Computed values

crystal; space group; theory; result
Hf2Ag; I4/mmm; r2SCAN; compression modulus 121 GPa
Bi2Ga4O9; P2_12_12; r2SCAN; magnetization M 0.00 Bohr magnetons per atom
ahrensite (iron orthosilicate); -; r2SCAN+U, with HSE06's ε∞; "ω_max(Γ) with LO–TO splitting 959 1/cm; width of the range with a negative dielectric constant within the 770–1250 cm⁻¹ window 106.4 1/cm"
PrNiZn4; P-6m2; r2SCAN with the coupling to phonons; Sommerfeld coefficient γ (r2SCAN, SOC-corrected where applicable) 10.92 mJ/(mol K²)